gaseous TiOCl, name: chlorooxotitanium by r2SCAN-D4//ωB97X-D3(BJ) (remark: not checked against measurements) => vertical ionization energy 8.41 eV, adiabatic ionization energy 7.83 eV, vertical electron affinity 1.50 eV, adiabatic electron affinity 1.63 eV